At the PBEsol on HSE06 geometries level, a nearest-neighbor B_{Ga}–B_{Ga} pair in hexagonal GaN (charge +1, spin 1/2, about C1 symmetry, nucleus: Ga with 4 N at 1.91 to 2.01 Å, 2.01 Å from the atom with the most spin) shows a quadrupole coupling eQVzz/h of ⁶⁹Ga of 15.6 MHz and a net spin on the atom (in its Voronoi cell) of -0.001 electrons.
At the PBEsol on HSE06 geometries level, a nearest-neighbor F_{O}–Va_{Ga} pair in monoclinic Ga2O3 (charge -1, spin 1/2, on the Ga site with 4 O at a mean 1.84 Å and the O site with 3 Ga at a mean 1.91 Å, about Cs symmetry, nucleus: Ga with 6 O at 1.96 to 2.04 Å, part of the defect, 3.71 Å from the atom with the most spin) shows a quadrupole coupling eQVzz/h of ⁶⁹Ga of 20.1 MHz and a net spin on the atom (in its Voronoi cell) of -0.001 electrons.
According to hybrid DFT (HSE06), a nearest-neighbor W_{In}–Va_{In} pair in ZnGaInO4 (space group P2/m) (Ga and Zn ordered in rows, charge +1, spin 1/2, on the In site with 6 O at a mean 2.19 Å and the In site with 6 O at a mean 2.19 Å, about C1 symmetry, nucleus: Ga with 5 O at 1.87 to 2.16 Å, 4.78 Å from the atom with the most spin) has a quadrupole coupling eQVzz/h of ⁶⁹Ga of 7.79 MHz, a field-gradient asymmetry η of 0.80 and a net spin on the atom (in its Voronoi cell) of 0.000 electrons.